Simulation summary

With PBEsol, harmonic, we obtain for La2LuScO6 [C2/m, monoclinic] a softest optical mode frequency at q = 0 in GGA-PBEsol (negative if unstable) of -15 1/cm, a highest Γ-point phonon frequency without LO-TO splitting (PBEsol) of 668 1/cm, a PBEsol-calculated frequency of the lowest-lying cell-doubling phonon (negative for an unstable mode) of -92 1/cm, a PBEsol frequency of the most unstable phonon mode (negative, or 0 if no mode is unstable) of -92 1/cm and a maximum lattice vibrational frequency at the PBEsol level of 674 1/cm.

Calculations on scandium oxyfluoride [Fddd, orthorhombic] with PBEsol, harmonic yield a softest optical mode frequency at q = 0 in GGA-PBEsol (negative if unstable) of -58 1/cm, a highest Γ-point phonon frequency without LO-TO splitting (PBEsol) of 635 1/cm, a PBEsol-calculated frequency of the lowest-lying cell-doubling phonon (negative for an unstable mode) of 43 1/cm, a PBEsol frequency of the most unstable phonon mode (negative, or 0 if no mode is unstable) of -58 1/cm and a maximum lattice vibrational frequency at the PBEsol level of 698 1/cm.